r2SCAN+rVV10 gives acetone adsorbed on α-quartz SiO2(0001) with 9.7 geminal silanols per nm² (coverage 0.70 per nm², intact) (remark: this method missed its lab check) an E_ads (negative for stable adsorption) of -0.59 eV.